Fe9PdPt2 in P4/mmm / PBEsol / density 11.18 g/cm³ / mean distance to the nearest neighbour 2.592 Å / lattice constant a 3.672 Å / lattice constant c 11.01 Å / mean distance from the Pt site to its 8 nearest neighbours 2.597 Å